DFT results

When ReCl6 (P-31m) (+2% biaxial strain in the (0001) plane) is calculated with rev-vdW-DF2, the magnetization M is 0.1 Bohr magnetons per atom.
We ran HSE06 on Ta3ZnN (Cmcm) and found that its density of electronic states g(E) within roughly 0.2 eV on either side of the Fermi level is 0.272 states/eV per atom.
We ran r2SCAN on La3Ni2O6 (I4/mmm) (+2.4% biaxial strain in the (001) plane, other dimensions held) and found that its density of electronic states g(E) within roughly 0.4 eV on either side of the Fermi level is 0.249 states/eV per atom, its elastic strain energy is 17.87 meV/atom and its average in-plane stress (σ_xx + σ_yy)/2 (tensile > 0) is 8.594 GPa.
When V3Co2Pt (P4/mmm) is calculated with AM05, the average volume per atom is 12 Å³/atom.
We ran rVV10 on C14H4S12 (P-1) and found that its lowest zone-center optical phonon frequency (negative if imaginary) is 43.75 cm^-1.
When Ca2Cu2Cr2TeS5 (Pm) is calculated with r2SCAN, the calculated density is 4.268 g/cm³, the ⟨d_NN⟩ is 2.469 Å, the unit-cell edge length a is 7.849 Å, the cell length b is 3.739 Å, the unit cell dimension c is 8.218 Å and the β (conventional cell) is 104.9 degrees.
We ran MACE-MPA-0 (machine-learned potential) on SrSn2Sb2 (R-3m) (remark: without LO-TO splitting) and found that its top zone-centre optical mode is 132 cm^-1.
We ran PBEsol on body-centered cubic W (-2.25% uniaxial strain along [111]) and found that its density of electronic states g(E) within roughly 0.2 eV on either side of the Fermi level is 0.457 states/eV per atom, its average v_F is 8.142 10⁵ m/s and its σ (uniaxial, tension positive) is -10.34 GPa.
When YRh2P2 (P4/nmm) (+1% uniaxial strain along [001]) is calculated with EV93, the density of electronic states g(E) within roughly 0.2 eV on either side of the Fermi level is 0.491 states/eV per atom.
We ran HSE06 on FeAu2In (Pmmm) (+1.5% uniaxial strain along [100]) and found that its average volume per atom is 18 Å³/atom.
We ran rev-vdW-DF2 on Bi3InS6 (R3m) (at 1.5 GPa) and found that its average volume per atom is 24 Å³/atom.
When Ru2B3 (P63/mmc) (+3.38% shear strain between [11-20] and [0001]) is calculated with WC, the density of electronic states g(E) within roughly 0.2 eV on either side of the Fermi level is 0.207 states/eV per atom.